DFT results

HSE06 gives the (100) surface of Y$_{5}$CS$_{5}$ (C2/m) (11.5 Å slab) a calculated bandgap energy of 0.00 eV.
HSE06 predicts that Cu$_{2}$CdGeTe$_{4}$ (Fmm2) has a calculated bandgap energy of 0.63 eV.
r²SCAN+D3(BJ) predicts that the (11-20) surface of Sr2CaAg3 (P-3m1) (8.0 Å film) has a calculated bandgap energy of 0.00 eV.
MVS gives the (10-10) surface of ZrTa2 (P63/mmc) (14.4 Å film) a calculated bandgap energy of 0.00 eV.